DFT-PBEsol run on single Cu adatom on Al(111) with Mn in a quarter of its top layer (remark: the added element's arrangement is assumed) finished: distance to the nearest Al atom (at the easiest hop's saddle) = 2.31 Å, height above the clean surface's outermost atom (at the easiest hop's saddle) = 1.57 Å, Bader charge (at the easiest hop's saddle) = -0.94 e, magnitude of its Hirshfeld spin moment (at the easiest hop's saddle) = 0.01 μB